Simulation summary

rock-salt ScN (space group Fm-3m)
functional: rev-vdW-DF2
near-Fermi-level density of states (DOS, window half-width ≈ 0.2 eV): 0.021 states/eV per atom